When Li$_2$La$_2$In$_{11}$Ga (Fmm2) is calculated with r2SCAN meta-GGA, the average DOS within approximately ±0.4 eV of the Fermi level is 0.434 states/eV per atom and the LiLaIn$_6$–LiLaGa$_6$ mixing energy (P4/mmm endmembers as reference) is 8.873 meV atom⁻¹.

When Na substituting for Sr in BaSrGa3Al (P3m1) (1 in 4) is calculated with vdW-DF, the average DOS within approximately ±0.4 eV of the Fermi level is 0.537 states/eV per atom.